Computed values

According to r²SCAN ΔSCF, Be on the Si site neighboring P on the C site in 4H-silicon carbide (No. 186) (4H polytype, charge +1, on the Si site with 4 C at 1.89 to 1.90 Å and the C site with 4 Si at 1.89 Å, atom: Si with 3 C at 1.85 to 1.88 Å and 1 P at 2.19 Å, 2.2 Å from the defect) (remark: such values missed their lab check; the ground state's spin is unsure; the frozen core may make Si's shifts 10 to 20% too large) has a Si 2p BE shift due to initial-state effects, relative to the same lattice site in the pristine bulk of 0.42 eV.